Calculated properties

Calculations on the Cr_{Ti} defect in anatase TiO2 (charge +1, spin 1/2, about Cs symmetry, nucleus: Cr with 6 O at 1.63 to 2.07 Å, part of the defect and with the most spin) with r2SCAN on HSE06 geometries (remark: transition-metal guests' couplings missed their lab check; the orbital term is left out, and may be large; in a test radical the isotropic part was over 25% off the all-electron value) yield an anisotropic hyperfine constant b of ⁵³Cr (A∥ = a + 2b) of 25.4 MHz.

With CCSD(T)//ωB97X-D3(BJ), we obtain for the gas-phase dissociative electron attachment e⁻ + SbH(iPr)2 → Sb(iPr)2⁻ + H (remark: not checked against measurements) a thermodynamic threshold (T = 0 K) of 1.68 eV.

With HSE06, we obtain for an O vacancy near the interface of amorphous Al2O3 on ZnO(11-20) (1.3 Å into the amorphous Al2O3 from interface 2, at a site bonded to 2 Al + 1 Zn) (remark: one site in one model; shallow levels aren't counted; a lower structure may be missing) an equilibrium defect charge state across the full band gap of ZnO of 2 e.

Calculations on the Ta_{Hf}-La_{Hf} complex in monoclinic HfO2 (#14) (charge +1, spin 1/2, about C1 symmetry, nucleus: Ta with 7 O at 1.89 to 2.23 Å, part of the defect, 3.91 Å from the atom with the most spin) with r2SCAN on HSE06 geometries (remark: transition-metal guests' couplings missed their lab check; the isotropic part lacks core polarization; in a test radical the isotropic part was over 25% off the all-electron value) yield an A_dip(¹⁸¹Ta) (A∥ = A_iso + 2A_dip) of 0.09 MHz.